| crystal | space group | case | theory | result | experiment |
|---|---|---|---|---|---|
| spinel MgGa2O4 | Fd-3m | -1% biaxial strain in the (001) plane | PBEsol | minimum optical phonon frequency ω_min at the Γ point (imaginary modes negative) 130.2 cm^-1; average ε_∞ 3.665; directionally averaged long-wavelength refractive index 1.915; extraordinary minus ordinary refractive index 0.003 | unstrained MgGa2O4 (spinel, Fd-3m): refractive index 1.869 (single crystal, at 800 nm, ellipsometry) |
| Pb3HgS4 | R-3m | - | PET-OMat-S (machine-learned potential) | minimum optical phonon frequency ω_min at the Γ point (imaginary modes negative) 15.70 cm^-1 | - |
| ordered VTa0.5Nb0.5O4 | C2/m | - | PET-OMat-S (machine-learned potential) | minimum optical phonon frequency ω_min at the Γ point (imaginary modes negative) -94.20 cm^-1 | - |
| α-Ti | - | (0001) plane strained biaxially by +1.6% | PBE | minimum optical phonon frequency ω_min at the Γ point (imaginary modes negative) 130.5 cm^-1 | - |